First-principles data

DFT (r2SCAN) run on Ga2O3 in the amorphous phase, Ga atom (bonded to 5 O; 3.94 Å from the defect) at an O vacancy holding two H (charge +2; as one H on metal and a hydroxyl; the missing O was bonded to 3 Ga; nearest metals Ga at 1.9 Å, Ga at 2.3 Å, Ga at 2.5 Å, Ga at 2.7 Å and Ga at 2.9 Å) (remark: not checked against measurements; a learned potential made the glass; without the cell's charged background, about 0.2 eV higher per unit of positive charge; with the core hole its sign may differ) finished: Ga 1s binding energy shift in the initial-state approximation, relative to the Ga mean in the pristine film = -0.16 eV, initial-state Ga 1s core-level shift (CLS) from the same atom's binding energy in the pristine structure = -0.29 eV
DFT (r2SCAN) run on amorphous GaZnO_x (Ga/Zn = 5/1), Ga atom (with a share of the trapped electrons; neighbours O at 1.86, 1.93 and 1.93 Å; nearest metal Ga at 2.46 Å; 1.7 Å from the defect) at an O vacancy with one H 2.1 Å away (charge -1; as H on metal; the missing O was bonded to 3 Ga; the metals nearest to the vacant site are Ga at 1.5 Å, Ga at 1.7 Å, Ga at 2.5 Å, Ga at 3.5 Å and Zn at 3.5 Å) (remark: not checked against measurements; a learned potential made the glass; metals trap two of the electrons; without the cell's charged background, about 0.2 eV higher per unit of positive charge; with the core hole its sign may differ) finished: Ga 1s binding energy shift in the initial-state approximation, relative to the Ga mean in the pristine film = -0.25 eV, initial-state Ga 1s core-level shift (CLS) from the same atom's binding energy in the pristine structure = -0.43 eV